First-principles data

alpha-quartz GeO2 in P3121, N on O's site next to interstitial H, charge +1, C1 symmetry, atom: the defect's H, with 1 N as neighbours
functional: r2SCAN meta-GGA
on-site force constant (stiffest axis, with all other atoms held): 36.5 eV/Å²
on-site force constant (middle axis, with all other atoms held): 4.43 eV/Å²
on-site force constant (softest axis, with all other atoms held): 1.02 eV/Å²
harmonic zero-point energy with H less that with D: 83 meV

cubic O3Y2, N substitutional on O next to a Si substitutional on Y (N_O–Si_Y), charge +4, C1 symmetry, atom: the defect's N, with 2 O, 1 Si and 2 Y as neighbours
functional: r2SCAN meta-GGA
on-site force constant (stiffest axis, with all other atoms held): 34.5 eV/Å²
on-site force constant (middle axis, with all other atoms held): 16.1 eV/Å²
on-site force constant (softest axis, with all other atoms held): 14.5 eV/Å²

2H-Se2W in P63/mmc, Mo substitutional on W next to the H interstitial (Mo_W–H_i), 2H polytype, at the measured lattice, charge 0, C2v symmetry, atom: the defect's H, with 2 W and 1 Mo as neighbours
functional: r2SCAN meta-GGA
on-site force constant (stiffest axis, with all other atoms held): 6.50 eV/Å²
on-site force constant (middle axis, with all other atoms held): 4.61 eV/Å²
on-site force constant (softest axis, with all other atoms held): 2.71 eV/Å²
harmonic zero-point energy with H less that with D: 60 meV

B4 OZn, N substitutional on O next to a Na substitutional on Zn (N_O–Na_Zn), charge +2, C1 symmetry, atom: the defect's N, with 1 O, 2 Zn and 1 Na as neighbours
functional: r2SCAN meta-GGA
on-site force constant (stiffest axis, with all other atoms held): 59.1 eV/Å²
on-site force constant (middle axis, with all other atoms held): 8.99 eV/Å²
on-site force constant (softest axis, with all other atoms held): 1.61 eV/Å²

4H-SiC in P63mc, B on C's site next to B on Si's site, 4H polytype, charge 0, Cs symmetry, atom: the defect's B nearest to Si, with 3 Si as neighbours
functional: r2SCAN meta-GGA
on-site force constant (stiffest axis, with all other atoms held): 26.7 eV/Å²
on-site force constant (middle axis, with all other atoms held): 26.0 eV/Å²
on-site force constant (softest axis, with all other atoms held): 6.68 eV/Å²

zinc blende GaP, N substitutional on P next to an O substitutional on P (N_P–O_P), charge +1, Cs symmetry, atom: the defect's N, with 4 Ga as neighbours
functional: r2SCAN meta-GGA
on-site force constant (stiffest axis, with all other atoms held): 14.5 eV/Å²
on-site force constant (middle axis, with all other atoms held): 10.4 eV/Å²
on-site force constant (softest axis, with all other atoms held): 8.98 eV/Å²

wurtzite GaN in P63mc, Fe on Ga's site next to interstitial Li, charge 0, Cs symmetry, atom: the defect's Li, with 3 N, 5 Ga and 1 Fe as neighbours
functional: r2SCAN meta-GGA
on-site force constant (stiffest axis, with all other atoms held): 11.9 eV/Å²
on-site force constant (middle axis, with all other atoms held): 7.41 eV/Å²
on-site force constant (softest axis, with all other atoms held): 5.44 eV/Å²

w-AlN, C substitutional on N next to an O substitutional on N (C_N–O_N), charge 0, Cs symmetry, atom: the defect's C, with 4 Al as neighbours
functional: r2SCAN meta-GGA
on-site force constant (stiffest axis, with all other atoms held): 27.6 eV/Å²
on-site force constant (middle axis, with all other atoms held): 25.3 eV/Å²
on-site force constant (softest axis, with all other atoms held): 24.2 eV/Å²

zircon-type O4SiZr, missing Zr atom next to the H interstitial (v_Zr–H_i), charge -3, C1 symmetry, atom: the defect's H, with 1 O as neighbours
functional: r2SCAN meta-GGA
on-site force constant (stiffest axis, with all other atoms held): 44.5 eV/Å²
on-site force constant (middle axis, with all other atoms held): 2.73 eV/Å²
on-site force constant (softest axis, with all other atoms held): 0.71 eV/Å²
harmonic zero-point energy with H less that with D: 83 meV

h-BN in P63/mmc, antisite N on the B sublattice next to an O substitutional on N (N_B–O_N), at the measured lattice, charge 0, Cs symmetry, atom: the defect's O, with 2 B as neighbours
functional: r2SCAN meta-GGA
on-site force constant (stiffest axis, with all other atoms held): 50.8 eV/Å²
on-site force constant (middle axis, with all other atoms held): 26.9 eV/Å²
on-site force constant (softest axis, with all other atoms held): 8.66 eV/Å²

ZB AsGa, antisite Ga on the As sublattice next to an O substitutional on As (Ga_As–O_As), charge +1, C1 symmetry, atom: the defect's O, with 3 Ga as neighbours
functional: r2SCAN meta-GGA
remark: the ground state's spin is unsure; a nearby empty level may soften the modes too much; the cell may be too small
on-site force constant (stiffest axis, with all other atoms held): 10.7 eV/Å²
on-site force constant (middle axis, with all other atoms held): 9.09 eV/Å²
on-site force constant (softest axis, with all other atoms held): 3.60 eV/Å²

zinc-blende ZnS in F-43m, Al on Zn's site next to interstitial H, charge 0, C3v symmetry, atom: the defect's H, with 1 Al as neighbours
functional: r2SCAN meta-GGA
on-site force constant (stiffest axis, with all other atoms held): 10.0 eV/Å²
on-site force constant (middle axis, with all other atoms held): 2.96 eV/Å²
on-site force constant (softest axis, with all other atoms held): 2.95 eV/Å²
harmonic zero-point energy with H less that with D: 61 meV

wurtzite BeO, missing O atom next to the H interstitial (v_O–H_i), charge -3, C1 symmetry, atom: the defect's H, with 2 Be as neighbours
functional: r2SCAN meta-GGA
on-site force constant (stiffest axis, with all other atoms held): 15.2 eV/Å²
on-site force constant (middle axis, with all other atoms held): 10.5 eV/Å²
on-site force constant (softest axis, with all other atoms held): 5.11 eV/Å²
harmonic zero-point energy with H less that with D: 87 meV

rhombohedral AlLaO3, H interstitial (H_i), charge -1, Ci symmetry, atom: the defect's H, with 2 La and 4 O as neighbours
functional: r2SCAN meta-GGA
on-site force constant (stiffest axis, with all other atoms held): 15.5 eV/Å²
on-site force constant (middle axis, with all other atoms held): 4.31 eV/Å²
on-site force constant (softest axis, with all other atoms held): 4.11 eV/Å²
harmonic zero-point energy with H less that with D: 74 meV

2H-MoS2, F substitutional on S next to a N substitutional on S (F_S–N_S), 2H polytype, at the measured lattice, charge 0, C3v symmetry, atom: the defect's N, with 3 Mo and 1 F as neighbours
functional: r2SCAN meta-GGA
on-site force constant (stiffest axis, with all other atoms held): 17.8 eV/Å²
on-site force constant (middle axis, with all other atoms held): 17.6 eV/Å²
on-site force constant (softest axis, with all other atoms held): 16.3 eV/Å²

HfO2 in Pca21, H interstitial next to the O self-interstitial (H_i–O_i), charge -1, at a 3-fold site of O, C1 symmetry, atom: the defect's H, with 1 O and 2 Hf as neighbours
functional: r2SCAN meta-GGA
on-site force constant (stiffest axis, with all other atoms held): 37.6 eV/Å²
on-site force constant (middle axis, with all other atoms held): 4.37 eV/Å²
on-site force constant (softest axis, with all other atoms held): 2.85 eV/Å²
harmonic zero-point energy with H less that with D: 91 meV

A-La2O3, Si substitutional on La next to the O self-interstitial (Si_La–O_i), charge -1, at a 4-fold site of O, C1 but nearly Cs symmetry, atom: the defect's Si, with 4 O as neighbours
functional: r2SCAN meta-GGA
remark: the structure may be metastable in r2SCAN
on-site force constant (stiffest axis, with all other atoms held): 43.2 eV/Å²
on-site force constant (middle axis, with all other atoms held): 36.5 eV/Å²
on-site force constant (softest axis, with all other atoms held): 36.0 eV/Å²

cubic diamond (C), substitutional Mg atom next to the H interstitial (Mg_C–H_i), charge 0, Cs symmetry, atom: the defect's Mg, with 1 H and 10 C as neighbours
functional: r2SCAN meta-GGA
remark: may depend on the cell's size and k-points
on-site force constant (stiffest axis, with all other atoms held): 42.5 eV/Å²
on-site force constant (middle axis, with all other atoms held): 42.1 eV/Å²
on-site force constant (softest axis, with all other atoms held): 14.4 eV/Å²